Computed values

[transition-state theory on rev-vdW-DF2//r2SCAN+rVV10] bare Mo(110), MoCl5 adsorbed on a full inhibitor layer of butanal (bound by butanal → C4H7O* + ½ H2; 5.9 per nm²), 1.54 nm² cell (remark: not checked against measurements; each molecule is taken to wait as the bound ion; it binds more strongly between the inhibitors; the adsorbed precursor is ionized, so this holds only at about one per cell; with estimated vibrations): activation energy for molecular desorption from the Arrhenius equation at 400 °C = 1.19 eV, log10(k_des/s⁻¹) for molecular desorption at 250 °C = 5.4, log10(k_des/s⁻¹) for molecular desorption at 400 °C = 7.9, log10(k_des/s⁻¹) for molecular desorption at 550 °C = 9.5